When a neutral P atom on N's site in clean Al-adatom-reconstructed AlN(0001)-2×2 (1.00 nm² cell) is calculated with rev-vdW-DF2//r2SCAN+rVV10 (remark: r2SCAN+rVV10 missed its lab check), the segregation energy from the sixth atomic layer to the second atomic layer (negative if favourable) is -2.01 eV.
We ran HSE06-D3(BJ)//r2SCAN+rVV10 on a neutral In atom on Ge's site in Ge(110) surface covered with adsorbed chlorine (1.36 nm² cell) (remark: r2SCAN+rVV10 missed its lab check; includes the strain of a crowded layer) and found that its 6th-to-2nd-layer segregation energy, negative when segregation is favoured is -0.02 eV, its E_seg(6→3), negative = favourable is -0.05 eV, its E_seg(6→4), negative = favourable is -0.06 eV and its segregation energy from layer 6 to the outermost layer, with the receiving site's Cl lost to the gas phase as ½ Cl2 (negative values favour segregation) is 0.76 eV.